Computed values

Within r²SCAN+U with the gap of HSE06, with independent particles, Ba3HfTa2Se9 (P63/mmc) (gap: HSE06, wavelength: 248, period: 100, width: 30, height: 150) is found to have a film's refractive index n at 248 nm of 2.36 and a film's extinction coefficient k at 248 nm of 1.37.